First-principles data

Formula & Case & Method & Remark & ¹⁷O quadrupole coupling constant (C_Q) [MHz] \\
\hline
amorphous InGaZnO$_{4}$ (a-InGaZnO$_{4}$) & O atom (bonded to 1 In, 1 Ga and 2 Zn; 2.75 Å from the defect) at interstitial H (charge -1; as H on metal; nearest metals Ga at 1.6 Å, Zn at 2.0 Å, Ga at 2.8 Å, In at 3.0 Å and Ga at 3.3 Å) & HSE06 on r2SCAN geometries & such values missed their lab check; a learned potential made the glass; usually not the lowest form at this charge; includes a lasting rearrangement of the glass & -2.62 \\